formula; symmetry; method; result
AlNi₄Y₄; C2/m; r²SCAN; "plasma frequency 3.23 eV; rms Fermi velocity 3.14 ×10⁵ m/s; resistivity times mean free path 16.1 ×10⁻¹⁶ Ω m²; lowest plasma frequency 2.44 eV; highest plasma frequency 4.21 eV; resistivity times mean free path along best axis 10.4 ×10⁻¹⁶ Ω m²"
Rh₂Sb₂Sc; Pmmn; r²SCAN; "electrons per atom (filled shells, Sc 3d) 1.8; band centre from the Fermi level (filled shells, Sc 3d) -2.41 eV; electrons per atom (filled shells, Rh 4d) 8.5; band centre from the Fermi level (filled shells, Rh 4d) -2.75 eV; electrons per atom (filled shells, Sb 5s) 1.6; band centre from the Fermi level (filled shells, Sb 5s) -10.08 eV"
B₆HfTa₄; Cmmm; r²SCAN; volume 10.8 Å³/atom
CaGaIr₂Ti; I4̄m2; r²SCAN; "interband ε2 (3 eV) 13; interband ε2 (5 eV) 8.4"
CoY₂Zn₂; C2/m; r²SCAN; energy of formation -0.26 eV/atom
Cs₂HgP₂Rb₂; R3̄m; HSE; "calculated least direct gap 1.75 eV; calculated band gap with spin-orbit coupling 1.51 eV; calculated least direct gap with spin-orbit coupling 1.72 eV"
IO₆PbRb; P6₃22; r²SCAN; energy of formation -0.85 eV/atom
Al₂NiY; Cmcm; r²SCAN; energy of formation -0.68 eV/atom
MgPd₂Zn₂; P4/mbm; r²SCAN; "colour CIELAB (L*) 80; colour CIELAB (a*) 0.00; colour CIELAB (b*) 2; colour CIELAB (C*) 2"
BaZnSn3; I4mm; r²SCAN; "absorption of a small sphere in water (400 to 700 nm) 12 μm²/μm³; absorption of a small sphere in water (700 to 1350 nm) 5.0 μm²/μm³"
SrNi6Cu6; Immm; r²SCAN; "nearest neighbours (Ni–Ni) 2.35 Å; nearest neighbours (Cu–Cu) 2.39 Å; nearest neighbours (Ni–Cu) 2.41 Å; nearest neighbours (Sr–Cu) 2.97 Å"
Rb₂SSe₃Y₂; P3m1; HSE; "calculated least direct gap 3.61 eV; calculated band gap with spin-orbit coupling 2.61 eV; calculated least direct gap with spin-orbit coupling 3.54 eV"